| crystal | space group | method | bulk modulus B [GPa] |
|---|---|---|---|
| Ti₃Au₂C₂ | R3̄m | r2SCAN | 176 |
| AgSi₂P₃ | Cmc2₁ | r²SCAN+rVV10 | 96 |